Calculated properties

We ran r2SCAN+rVV10 on AlBr5Cs2Hg (I4mm, No. 107) and found that its DOS effective mass md* of the conduction band is 1.2 m0, its Nc at 300 K is 3.1e+19 cm^-3, its E_CB2 − E_CB1 is 1.25 eV, its hole mass is 1.7 m0, its effective hole mass for density of states calculations is 6.2 m0 and its effective density of states in the valence band at 300 K is 3.8e+20 cm^-3.

We ran r2SCAN on M-diniobium pentoxide and found that its DOS effective mass md* of the conduction band is 0.58 m0, its Nc at 300 K is 1.1e+19 cm^-3, its E_CB2 − E_CB1 is 0.30 eV, its hole mass is 13 m0, its effective hole mass for density of states calculations is 9.3 m0 and its effective density of states in the valence band at 300 K is 7.1e+20 cm^-3.

We ran r2SCAN+rVV10 on Br5ILa2 (Pm, No. 6) and found that its DOS effective mass md* of the conduction band is 14 m0, its Nc at 300 K is 1.3e+21 cm^-3, its E_CB2 − E_CB1 is 0.00 eV, its hole mass is 1.7 m0, its effective hole mass for density of states calculations is 1.9 m0 and its effective density of states in the valence band at 300 K is 6.5e+19 cm^-3.

When palladium(IV) chloride (C2/c, No. 15) is calculated with r2SCAN+rVV10, the DOS effective mass md* of the conduction band is 6.6 m0, the Nc at 300 K is 4.3e+20 cm^-3, the E_CB2 − E_CB1 is 0.00 eV, the hole mass is 2.7 m0, the effective hole mass for density of states calculations is 2.9 m0 and the effective density of states in the valence band at 300 K is 1.3e+20 cm^-3.